First-principles data

compound & case & theory & remark & result \\
\hline
the aqueous cleavage of the Si-Si bond of Si(OH)3-SiH3 (a cluster model of silicon) by F⁻ & 6 further explicit waters, etchant at 1 mol/L, associative path & PBE0-D3(BJ)/SMD//B3LYP-D4 & this method missed its lab check & Gibbs free energy of the reactant complex relative to the separated reactants at 25 °C -3.9 kJ/mol; ΔG‡(TS1) vs. separated reactants (Si–F formation, 25 °C) 34.5 kJ/mol; Gibbs free energy at 25 °C of adduct intermediate Int1 referenced to the infinitely separated reactants 24.0 kJ/mol; Gibbs energy change from the separated reactants to transition state 2 (Si–Si bond scission) at 25 °C 45.2 kJ/mol; Gibbs free energy change at 25 °C from the separated reactants to the second intermediate, with the bond broken and a new group bonded to the central atom 12.9 kJ/mol; ΔG(separated reactants → H-transfer TS3) at 25 °C 11.1 kJ/mol \\
HF-mediated Si–N bond cleavage in the Si(OH)$_{3}$-NH$_{2}$ cluster model of SiN_x in water & 3 added explicit waters, c(etchant) = 1 mol/L, along the associative path & ωB97M-V/SMD//B3LYP-D4 & this method missed its lab check & Gibbs free energy of the reactant complex relative to the separated reactants at 25 °C 2.8 kJ/mol; ΔG‡(TS1) vs. separated reactants (Si–F formation, 25 °C) 8.9 kJ/mol; G$_{rel}$ of the intermediate (adduct, 25 °C, separated reactants as reference) -45.7 kJ/mol; Gibbs energy of the Si–N cleavage transition state (TS2) at 25 °C measured from the reactants at infinite separation -29.2 kJ/mol; relative Gibbs energy of the post-reaction complex (25 °C, separated reactants as zero) -47.9 kJ/mol \\
breaking of the Si–H bond in SiH$_{3}$-H by aqueous HF$_{2}$⁻ & 3 added explicit waters, c(etchant) = 1 mol/L, along the associative path & r2SCAN-D4/SMD//B3LYP-D4 & this method missed its lab check & Gibbs free energy of the reactant complex relative to the separated reactants at 25 °C 24.0 kJ/mol; free energy of TS1 with respect to the isolated reactants at 25 °C (Si–F formation with 2 H transfers) 68.5 kJ/mol; G$_{rel}$ of the intermediate (adduct, 25 °C, separated reactants as reference) 61.1 kJ/mol; ΔG‡ of TS2 (Si–H scission with H transfer, 25 °C) measured from the separated reactants 56.7 kJ/mol; relative Gibbs energy of the post-reaction complex (25 °C, separated reactants as zero) -62.2 kJ/mol \\
aqueous cleavage of the Si-N bond of Si(NH2)3-N(SiH3)2 (a cluster model of silicon nitride) by water (helped by NH4⁺) & 3 added explicit waters, c(etchant) = 1 mol/L, along the associative path & ωB97M-V/C-PCM//B3LYP-D4 & this method missed its lab check & Gibbs free energy of the reactant complex relative to the separated reactants at 25 °C 23.4 kJ/mol; Gibbs free energy difference ΔG at 25 °C of transition state 1 (Si-O formation accompanied by H transfer) with respect to the sum of the isolated reactants 55.0 kJ/mol; Gibbs free energy at 25 °C of adduct intermediate Int1 referenced to the infinitely separated reactants 5.5 kJ/mol; free energy of the hydrogen-transfer transition state TS2 with respect to the isolated reactants at 25 °C 12.0 kJ/mol; ΔG of the second intermediate vs. separated reactants (adduct, 25 °C) -18.6 kJ/mol; relative Gibbs energy of the third transition state (Si-O bond formation, 25 °C, separated reactants = 0) 25.5 kJ/mol \\
aqueous oxidation of the Si-H bond of Si(NH2)3-H (a cluster model of hydrogen-rich nitride or polysilazane) by HO2⁻ & 1 M etchant, +3 explicit H2O, multi-step oxidation & DLPNO-CCSD(T)/CBS//B3LYP-D4 plus ωB97M-V/SMD solvation & this method missed its lab check & Gibbs free energy of the reactant complex relative to the separated reactants at 25 °C 18.0 kJ/mol; ΔG‡(TS1) vs. separated reactants (Si–O formation, 25 °C) 41.8 kJ/mol; G$_{rel}$ of the intermediate (adduct, 25 °C, separated reactants as reference) 19.8 kJ/mol; G$_{rel}$ of TS2 (H–O formation + Si–H scission + O–O scission + H transfer, 25 °C, zero at isolated reactants) 50.0 kJ/mol; relative Gibbs energy of the post-reaction complex (25 °C, separated reactants as zero) -447.4 kJ/mol \\
aqueous-phase Zn–O bond scission by HCl in the Zn(OH)(H$_{2}$O)$_{2}$–OSn(OH)$_{3}$ cluster model of In-, Ga-, Zn- or Sn-based oxides (IGZO, ITO, etc.) & microsolvated by 3 additional H2O, c(preassociated etchant) = 1 mol/L, entering ligand first adds to the metal center & PBE0-D3(BJ)/SMD//B3LYP-D4 & this method missed its lab check; includes the metal's uptake of water; the metal may hold too few waters; forms with a further bridge, which can be much lower, were left out & Gibbs free energy of the reactant complex relative to the separated reactants at 25 °C -113.5 kJ/mol; ΔG‡(TS1) vs. separated reactants (Zn–Cl formation, 25 °C) -107.5 kJ/mol; relative free energy of the pre-cleavage intermediate carrying a new non-aqua ligand on the metal (25 °C, sum of isolated reactants set to zero) -145.5 kJ/mol; Gibbs energy of the Zn–O cleavage transition state (TS2) at 25 °C measured from the reactants at infinite separation -118.6 kJ/mol; relative Gibbs energy of the post-reaction complex (25 °C, separated reactants as zero) -140.6 kJ/mol \\
splitting of the Si–O linkage of Si(NH$_{2}$)$_{3}$-OSiH$_{3}$ (a molecular model of silicon oxynitride) by HF acting with the H$_{3}$O⁺ cation in aqueous media & 1 M pre-complexed etchant, +3 explicit H2O, associative route & ωB97M-V/C-PCM//B3LYP-D4 & this method missed its lab check & Gibbs free energy of the reactant complex relative to the separated reactants at 25 °C -44.3 kJ/mol; free energy of TS1 with respect to the isolated reactants at 25 °C (Si–F formation with 2 H transfers) -28.5 kJ/mol; Gibbs free energy at 25 °C of adduct intermediate Int1 referenced to the infinitely separated reactants -67.0 kJ/mol; ΔG of the second intermediate vs. separated reactants (adduct, 25 °C) -122.2 kJ/mol; relative Gibbs energy of the third transition state (Si-O bond formation, 25 °C, separated reactants = 0) -84.7 kJ/mol; free energy of adduct intermediate IM3 with respect to the isolated reactants at 25 °C -110.8 kJ/mol \\
scission of the B–O bond in the borosilicate glass model cluster B(OH)$_{2}$-OSi(OH)$_{3}$ by aqueous NH$_{2}$O⁻ & 3 added explicit waters, c(etchant) = 1 mol/L, along the associative path & LC-ωPBE-D3(BJ)/SMD//B3LYP-D4 & this method missed its lab check & Gibbs free energy of the reactant complex relative to the separated reactants at 25 °C -37.9 kJ/mol; ΔG‡(TS1) vs. separated reactants (B–O formation, 25 °C) -3.7 kJ/mol; G$_{rel}$ of the intermediate (adduct, 25 °C, separated reactants as reference) -44.3 kJ/mol; Gibbs energy of the B–O cleavage transition state (TS2) at 25 °C measured from the reactants at infinite separation 6.6 kJ/mol; relative Gibbs energy of the post-reaction complex (25 °C, separated reactants as zero) -2.7 kJ/mol \\